Compound & Symmetry & System & Functional & Lowest Γ-point phonon frequency excluding acoustic modes (imaginary reported as negative) [1/cm] \\
\hline
Co₂NiSi₃P₆ & No. 5 & under biaxial strain of -2.4% in the (010) plane & r2SCAN & 70.47 \\
LiAgGa2S4 & I-42m & -1.2% biaxial strain in the (001) plane & LDA & 60.71 \\